BEEF-vdW, on RPBE's structures predicts that the (100) surface of GaAg2Te3 in No. 44 (slab: large) has a COOH adsorption energy (BEEF-vdW) of -0.27 eV, a HCOO adsorption energy (BEEF-vdW) of -0.48 eV and a BEEF-vdW adsorption energy of COOH relative to that of HCOO of 0.21 eV.
r²SCAN gives TaTi2O2N in No. 187 a shear modulus of elasticity of 159 GPa and an elastic modulus of 393 GPa.